Calculated properties

Crystal; Symmetry; Case; Method; Bader charge of Na [e]; Magnetic moment of Na [μB]; Relaxation volume [Å³]; Shortest Na-Si distance [Å]; Shortest Na-Zr distance [Å]
ZrSi2 (zirconium disilicide); No. 63; one extra Na atom, kick-out configuration on an Si site; r²SCAN; 0.72; 0; 20.4; 2.46; 2.65